DFT results

DFT (PBEsol) gives a thin film exposing the (100) face of Sc4GeS3 (about 8 Å thick, with In for the outermost Sc) a near-Fermi-level density of states (DOS, window half-width ≈ 0.2 eV) of 0.303 states/eV per atom.
hybrid DFT (HSE06) gives the monoclinic intermetallic Ta4W4Mo3(100) surface (space group C2/m, monoclinic) (14.3 Å film) a near-Fermi-level density of states (DOS, window half-width ≈ 0.2 eV) of 0.614 states/eV per atom.